r²SCAN with HSE06 band edges + a polaron self-interaction correction predicts that a K dopant on a Hf site in zircon-type HfSiO₄ (dopant-favourable growth limit, (Δμ_K, Δμ_Hf) = (-2.91, -9.21) eV with respect to the elements) (remark: not checked against measurements) has a formation energy with Fermi level at valence band top (charge -2) of 11.75 eV. harmonic transition-state theory on r²SCAN+rVV10//rev-vdW-DF2 predicts that the reaction Hf(HCl)CpNCl2* → HfCpNCl2* + HCl* on Hf/N-terminated HfN(100) (remark: the same calculation in rev-vdW-DF2 missed its lab check on barriers; an adsorbate's ring lies on the surface, and has nearly left its metal; freeing the products takes more than this barrier; only an estimate, as no saddle converged; a reactant or product has no intact minimum) has a log10 of the forward rate constant in s⁻¹ (200 °C) of 9.9, a log10 of the forward rate constant in s⁻¹ (300 °C) of 10.4 and a log10 of the forward rate constant in s⁻¹ (400 °C) of 10.6. transition-state theory on PBEsol with r²SCAN+rVV10's prefactor predicts that Al/Cu(110) (single adatom, 3% biaxial tensile strain) (remark: not checked against measurements; the adatom is metastable, as it's lower once it enters or rearranges the surface; only a scale, as the barrier is under 3 kT) has a rate per path of hopping in the easiest direction (400 °C) of 1.7e+11 s⁻¹. HSE06-D3(BJ)//r²SCAN+rVV10 gives the reaction GeH4(g) → GeH3* + H* (dissociative adsorption; GeH3 goes to the Ga atom and H to the Sb atom) at two bonded surface atoms (bare Ga and bare Sb) on bare GaSb(110) (1.58 nm² supercell) (remark: not checked against measurements) an adsorption energy before reaction (negative if bound) of -0.47 eV, a reaction energy (from the separated reactants to the product) of -0.19 eV and a reaction energy (from the separated reactants to the product, at the best site found) of -0.82 eV. LAK on r²SCAN geometries predicts that an O atom (bonded to 3 Ga and 1 Zn; to 2 Ga and 1 Zn without the defect; 3.40 Å from the defect) at an O vacancy holding two H (charge +2; as one H on metal and a hydroxyl; the missing O was bonded to 1 In, 1 Ga and 1 Zn; nearest metals Ga at 2.0 Å, In at 2.2 Å, Zn at 2.2 Å, Ga at 3.2 Å and Ga at 3.8 Å) in amorphous In-Ga-Zn oxide (In:Ga:Zn = 1:4:1) (remark: such values missed their lab check; a learned potential made the glass) has a quadrupole coupling C_Q of ¹⁷O of -3.32 MHz. r2SCAN predicts that an O atom (bonded to 2 Ga and 1 Zn at 1.82 to 2.26 Å) in amorphous gallium zinc oxide with an atomic Ga:Zn ratio of 5:1 (quenched sample no. 5, free of defects) (remark: such values missed their lab check; a learned potential made the glass; the sign means little, as η is near 1) has a quadrupole coupling C_Q of ¹⁷O of 3.08 MHz and a field-gradient asymmetry η of 0.98. BEEF-vdW on rev-vdW-DF2 geometries gives an ordered monolayer of the carboxylic acid C19H38O2 (R-COOH → RCOO* + ½ H2, R = octadecyl) on pristine (110) facet of W (surface density 4.72 molecules per nm², 1 in each cell) (remark: this kind of calculation missed its lab check; such changes were mostly too negative; a carboxylate has bent over, and binds through its carbon too) a change in work function on coating of -1.06 eV. HSE06 predicts that the N–N complex (N_O–N_O) in rutile GeO₂ (P4₂/mnm) (charge +1, spin 1/2, about C1 symmetry, nucleus: O with 3 Ge at 1.87 to 1.92 Å, 2.46 Å from the atom with the most spin) (remark: this charge is never the stable one) has a principal ¹⁷O hyperfine value (smallest in size) of 11.5 MHz, a principal ¹⁷O hyperfine value (middle in size) of 12.9 MHz, a principal ¹⁷O hyperfine value (largest in size) of -20.7 MHz and a core-polarization part of the isotropic ¹⁷O hyperfine coupling of 8.90 MHz. PBEsol gives the band of the rock of CH3 bonded to N (the 2nd highest in wavenumber of 3 such; one mode per cell) at the reacting site after the step N-H* + Mo(NtBu)2(NMe2)2 → N-Mo(NtBu)2(NMe2)* + HNMe2 on β-Si3N4(0001) with 6.0 NH2 and 6.0 NH per nm² (1.5 nm² cell) (remark: not checked against measurements; the product may have lower forms) an infrared intensity (per cell, field normal to the surface) of 0.3 km/mol. RPBE//rev-vdW-DF2 gives the reaction Al(CH3CH(CH2)CH3)Br2* → Al(CH3CH(CH2)CH3)Br* + Br* on Al-terminated D023-ZrAl3(110) (remark: this method puts whole depositions too far uphill) a reaction energy (each species adsorbed separately) of -0.25 eV. rev-vdW-DF2 predicts that I on IrSi(011) (b < a < c), Si-terminated and precovered with 7.6 Si adatoms/nm² (supercell area of 1.57 nm²) (remark: this method missed its lab check on clean surfaces; the surface itself rearranges) has an adsorption energy (negative if bound) of -2.56 eV and a change in adsorption energy from the clean surface (positive if weaker) of -0.01 eV. rev-vdW-DF2 gives the band of the skeletal bend at N bonded to two C and Si (mixed with the torsion of CH3 bonded to C; skeletal bend at CH2 bonded to C and N; the lower in wavenumber of 2 such; one mode per cell) at the reacting site before the step O-H* + O-SiH2(NEt2)* → (O)2SiH2* + HNEt2 (earlier: SiH2(NEt2)2 binds at O-H and loses NEt2 as HNEt2) on amorphous InGaZnO₄ surface model (OH coverage = 6.9 nm⁻²) (1.2 nm² surface cell) (remark: not checked against measurements; one small patch, and a learned potential made the glass) an infrared intensity (per cell, field normal to the surface) of 0.3 km/mol. ωB97X-D3(BJ) (ωB97X-V for some structures) predicts that the gas-phase protolysis Mo(CH3O)2F4 + CH3OH → Mo(CH3O)3F3 + HF has a reaction entropy at 298 K and 1 bar of -19.9 J/(mol K) and a zero-point contribution to the reaction enthalpy of -8.1 kJ/mol. rev-vdW-DF2 predicts that SiHCl2 adsorbed on Si-terminated tetragonal MoSi2(112) precovered with 5.6 I per nm² (1.24 nm² cell) (remark: the surface itself rearranges; the layer rearranges into a higher form than its reference, and a lower one may exist; the search may have missed a lower arrangement of the layer) has a net Bader charge on the adsorbate of -0.16 e, a work function change on adsorption of -0.07 eV and a highest harmonic wavenumber of the adsorbate of 2175 cm-1. r2SCAN gives TaSi₂ (P6₂22) (C40 phase, pure shear stress on the (11-20) plane in the [0001] direction) a volume change (at 22.8% shear strain) of 2.0 % and a volume change (at 24.5% shear strain) of 2.4 %. optB88-vdW on rev-vdW-DF2 geometries predicts that an ordered monolayer of the phosphonic acid C12H27O3P (R-PO(OH)2 → RPO3H* + H*, R = dodecyl, H* on a surface anion) on clean hexagonal La₂O₃(0001) (surface density 2.99 molecules per nm², 2 in each cell) (remark: this kind of calculation missed its lab check; such changes were mostly too negative; protons moved, so the layer isn't quite the equation's product; includes a rearrangement of the surface) has a change in work function on coating (the step in the vacuum level, with no band bending) of -0.59 eV. RPBE on rescaled r²SCAN geometries gives a suspended 1.56 nm diameter [2-1-10]-oriented nanowire of TaN (P-6m2) (periodic Ta₂₆N₂₆ cell of 52 atoms, current parallel to the wire, at 300 K) (remark: not checked against measurements) a ballistic conductance (Fermi level shifted by -0.2 eV) of 11.2 G₀, a ballistic conductance (Fermi level shifted by -0.1 eV) of 11.7 G₀, a ballistic conductance (Fermi level shifted by +0.1 eV) of 10.3 G₀ and a ballistic conductance (Fermi level shifted by +0.2 eV) of 9.65 G₀. G0W0@ωB97X-D3(BJ)//ωB97X-D3(BJ) gives gaseous FeOF2 (name: difluorooxoiron) (remark: not checked against measurements) a binding energy of occupied level 1 (counted from the highest, with levels of like energy grouped) of 12.1 eV, a binding energy of occupied level 2 (counted from the highest, with levels of like energy grouped) of 12.9 eV, a binding energy of occupied level 3 (counted from the highest, with levels of like energy grouped) of 13.0 eV, a binding energy of occupied level 4 (counted from the highest, with levels of like energy grouped) of 13.7 eV, a binding energy of occupied level 5 (counted from the highest, with levels of like energy grouped) of 14.1 eV and a binding energy of occupied level 6 (counted from the highest, with levels of like energy grouped) of 14.3 eV. r²SCAN + one-dimensional multiphonon theory with HSE06 coupling predicts that the H interstitial in fluorite CaF₂ (net spin moment: 1 μB for charge 0, 0 μB for charge -1) (remark: one charge is never the lowest (negative U); such values missed their lab check badly, and real capture can be far faster) has a direct multiphonon capture cross-section at 300 K (electron capture at charge 0) of 6.9e-17 cm². HSE06 ΔSCF on r²SCAN+rVV10 geometries gives a C atom (in C5H9O2; bonded to H, O and 2 C) of reacted acetylacetone (enol) (turned into C5H9O2 (with H from the slab, on Si)) on α-cristobalite SiO₂(101), 4.9 Si-H nm⁻² (coverage 0.61 × 10¹⁴ cm⁻²) (remark: its lab check passed, but had no case like this; other products may be lower) a core-level C 1s binding energy (from the vacuum level of the adsorbate-free surface, calibrated to one measured line) of 292.05 eV. DD-RSH-CAM predicts that a Rh dopant on a Zr site in zircon-type ZrSiO₄ (remark: a further charge may be stable) has a highest stable charge of 3 e. r2SCAN predicts that a Ga atom (bonded to 4 O at 1.82 to 1.91 Å) in amorphous gallium zinc oxide with an atomic Ga:Zn ratio of 2:1 (quenched sample no. 5, free of defects) (remark: such values missed their lab check; a learned potential made the glass) has a quadrupole coupling C_Q of ⁷¹Ga of 21.7 MHz and a field-gradient asymmetry η of 0.50. DD-PBE0 on HSE06 geometries predicts that the Al–Be complex (Al_C–Be_C) in cubic diamond (C) (charge +1, spin 1, about C3v symmetry, nucleus: Al with 1 Be at 1.94 Å and 6 C at 1.96 to 2.14 Å, part of the defect, 1.96 Å from the atom with the most spin) has a quadrupole coupling eQVzz/h of ²⁷Al of -6.80 MHz and a net spin on the atom (in its Voronoi cell) of 0.090 electrons. r²SCAN ΔSCF gives the Be–Ga complex (Be_Ga–Ga_As) in ZB GaAs (charge +1, atom: Be with 3 As at 2.21 to 2.22 Å and 1 Ga at 2.79 Å, part of the defect) (remark: such values missed their lab check, which had only other elements; the ground state's spin is unsure; one k-point can split like atoms by about 0.3 eV; functionals differ on Be's initial-state shifts) an initial-state part of the Be 1s shift (relative to Be on Ga's site at charge -1) of 0.68 eV and a final-state (screening) part of the Be 1s shift (relative to Be on Ga's site at charge -1) of -0.03 eV. ωB97M-V/SMD//B3LYP-D4 predicts that the fourth transition state in the aqueous cleavage of the Ti-O bond of Ti(OH)F2-OTi(OH)3 (a cluster model of TiO2) by H2O2 (keeping its O-O bond) (3 further explicit waters, etchant at 1 mol/L, a path on which the metal first binds the new group; at this point: Ti-O breaks) has a Ti-O Wiberg bond order (bond to the leaving group) of 0.07, an intrinsic atomic orbital charge on the central Ti of 1.52 e and an intrinsic atomic orbital charge on the leaving O of -0.69 e. RPBE//rev-vdW-DF2 gives Rh(acac)(cod) adsorbed on Rh(111) precovered with 11.4 Al per nm² (1.57 nm² cell, acac: acetylacetonate, cod: 1,5-cyclooctadiene) (remark: the same calculation in rev-vdW-DF2 missed its lab check on clean surfaces; a bond is so stretched that an adsorbate may be little more than its pieces; the layer has a lower arrangement that the search missed; the search may have missed a lower arrangement of the layer) an adsorption energy (negative if bound) of -1.82 eV. LAK on r²SCAN geometries predicts that a Zn atom (bonded to 4 O; 3.65 Å from the defect) at an O vacancy (charge +2; the missing O was bonded to 1 Ga and 3 Zn; nearest metals Zn at 2.2 Å, Zn at 2.4 Å, Zn at 2.8 Å, Ga at 2.9 Å and Ga at 3.1 Å) in amorphous gallium zinc oxide with an atomic Ga:Zn ratio of 1:5 (remark: such values missed their lab check; a learned potential made the glass; includes a lasting rearrangement of the glass) has a quadrupole coupling C_Q of ⁶⁷Zn of 10.5 MHz. r2SCAN predicts that the (10-10) facet of Ni₂Al₃ (P-3m1) (D513 structure, 17.3 Å slab, relaxed in the 1×1 cell, cut between atomic planes 1.16 Å apart, with Al outermost on one side and Ni and Al on the other, on the side cut with Ni and Al outermost, for the outermost Ni atom) has an outward displacement from the bulk site of -0.15 Å, a lateral displacement from the bulk site of 0.02 Å, a Bader charge of -1.94 e and a shortest Ni-Al distance of 2.3 Å. PBEsol on r²SCAN+rVV10 geometries gives an antipolar Pbca Hf₀.₅Zr₀.₅O₂ (100) slab in vacuum (6 cation layers) (1 peroxo-type O adatom(s) per 27 Å² surface cell on each side, layer-by-layer Hf/Zr ordering, indices of the 10.0 × 5.2 × 5.1 Å bulk cell) (remark: not checked against measurements) a surface energy (mean of both faces, relative to the crystal and free O2 at 0 K) of 1.89 J/m², an energy relative to the bulk monoclinic (P21/c) phase and free O2 at 0 K of 562.2 meV per cation, an energy of the crystal that it was cut from relative to the bulk monoclinic (P21/c) phase of 40.9 meV per cation and a magnitude of the difference between its faces' vacuum levels of 0.00 eV. optB88-vdW on rev-vdW-DF2 geometries gives an ordered monolayer of the phosphonic acid C6H7O3P (R-PO(OH)2 → RPO3H* + ½ H2, R = phenyl) on bare WC(0001), ending in W (remark: not checked against measurements; a small difference, which magnifies errors) a reaction energy per added molecule (on going from 3.42 to 3.90 per nm², negative if favourable) of -4.9 eV and a reaction energy per added molecule (on going from 3.90 to 4.55 per nm², negative if favourable) of -5.2 eV. ωB97X-D3(BJ) gives gaseous MgCp2(OH2)⁺ (doublet, cation of: aquabis(cyclopentadienyl)magnesium) a shortest Mg-C distance (center to ligand) of 2.320 Å, a longest Mg-C distance (center to ligand) of 2.540 Å, a Mg-O distance of 2.053 Å, a Cp-Mg-Cp angle of 133 degrees, a smallest Cp-Mg-O angle of 108 degrees and a largest Cp-Mg-O angle of 119 degrees. transition-state theory on PBEsol gives a single ruthenium adatom on the (111) surface of iridium with quarter-monolayer carbon coverage (remark: not checked against measurements; the added element's arrangement is assumed; the prefactor is assumed, and may be tenfold off) a rate per path of hopping in the easiest direction (25 °C) of 2.7e-14 s⁻¹, a rate per path of hopping in the easiest direction (100 °C) of 6.6e-09 s⁻¹, a rate per path of hopping in the easiest direction (250 °C) of 0.010 s⁻¹ and a rate per path of hopping in the easiest direction (400 °C) of 29 s⁻¹.